According to HSE06, BeNiO3 in R-3 has a calculated direct gap Eg^dir of 3.12 eV.
According to r2SCAN, La2NS in P63/mmc has a G-modulus of 49 GPa and a Young's modulus E of 127 GPa.
At the PBEsol level, TlBi12O20 in I23 shows a magnetization M of 0.00 μ_B/atom.
At the r²SCAN+rVV10 level, SnS (tin monosulfide) in Pca21 shows a ΔEf of -0.47 eV atom⁻¹. In the lab, SnS (Pnma) shows a formation enthalpy of -100 kJ/mol, or -0.518 eV/atom (298 K).